DFT results

| Crystal | Space group | Method | CIE L* | CIELAB red-green coordinate a* | Yellowness (b*) | C* (CIELAB color) |
|---|---|---|---|---|---|---|
| zirconium vanadium phosphide (ZrV2P) | Cmcm, No. 63 | r²SCAN | 78 | -1 | 2 | 2 |
| Y3PtZn3Si2 | P-62m | r²SCAN | 74 | 3 | 1 | 3 |
| Ra3Nb2S7 | I4/mmm | r2SCAN+rVV10 | 59 | -3 | -11 | 11 |
| intermetallic Pd15In4Bi | P4/mmm, No. 123 | r²SCAN | 84 | 0.00 | 2 | 2 |
| titanium vanadium boride (Ti2V3B6) | Cmmm, No. 65 | r²SCAN | 76 | 1 | 1 | 2 |
| intermetallic Sr2CaAg3 | P-3m1, No. 164 | r²SCAN | 75 | -7 | -3 | 8 |
| intermetallic Pd5Ag6 | C2/m, No. 12 | r²SCAN | 79 | 1 | 2 | 3 |
| intermetallic SrBi | C2/m, No. 12 | r2SCAN+rVV10 | 69 | -2 | -3 | 3 |